Simulation summary

- wurtzite AlN (P63mc), +4.5% shear strain between [1-100] and [11-20]: TM energy relative to the unstrained cell 8.094 meV/atom, shear stress 5.544 GPa
- monoclinic MgVPO6 (Cm, #8): r2SCAN calculated smallest direct gap 2.514 eV
- rhombohedral KTlI2 (R-3m, #166), under 2 GPa: vdW-DF-cx volume 38.8 Å³/atom
- Cu4Ag3Sn3 (P3m1), -1.5% biaxial strain in the (0001) plane: r2SCAN lattice constant a 4.128 Å, lattice constant c 12.53 Å, density 8.387 g/cm³, mean distance to the nearest neighbour 2.566 Å, shortest distance from Cu to its first shell of neighbours 2.429 Å, longest distance from Cu to its first shell of neighbours 2.755 Å